Crystal & Functional & Eckart tunneling factor at the highest transition state (100 °C) & Eckart tunneling factor at the highest transition state (200 °C) & Eckart tunneling factor at the highest transition state (300 °C) & Eckart tunneling factor at the highest transition state (400 °C) \\
\hline
gas-phase transfer of the ethyl ligand from CpRu(CO)2Et to TiCl$_{4}$, yielding CpRu(CO)2Cl and Ti(C$_{2}$H$_{5}$)Cl$_{3}$ & ωB97M-V//ωB97X-D3(BJ) & 1 & 1 & 1 & 1 \\